First-principles data

At the PBEsol level, a neutral interstitial hydrogen atom in Cd₂HgZn₃Se₆ (space group No. 156) (36-atom cell, from the pure elements) (remark: doubtful) shows a formation energy of 1.8 eV.
At the HSE06 level, a RuCuAl₃(110) slab (space group No. 107) (8.8 Å film) shows a computed band gap Eg of 0.0 eV.
According to PBEsol, silicon replacing phosphorus (site 1 of 2) in BaCoP₂O₇ (space group No. 2) (1 in 12) has a substitution energy of -0.5 eV.
At the r²SCAN+SOC level, a neutral gold monovacancy in HfNiAuAl (space group No. 164) (32-atom cell) shows a near-Fermi-level density of states (DOS, window half-width ≈ 0.4 eV) of 0.431 states/eV per atom.